When Ga on the Si site next to Zr on the Si site (Ga(Si)–Zr(Si)) in alpha-quartz silicon(IV) oxide (spin state with total moment 2 μB for defect charge +1 and 1 μB for defect charge 0, metastable form of the defect at charge 0) is calculated with DFT-HSE06 (remark: it has rearranged away from the named sites; the same atoms are lower as another defect; one vibration describes it poorly; such values missed their lab check), the effective mode energy in charge state +1, one-dimensional +1/0 configuration coordinate is 30 meV, the Huang-Rhys parameter for charge state 0, from the relaxed geometry of charge state +1 is 76, the effective mode energy in charge state 0, one-dimensional +1/0 configuration coordinate is 34 meV and the spectral width of the emission at T = 0 K (e⁻ capture, initial q = +1) is 0.50 eV.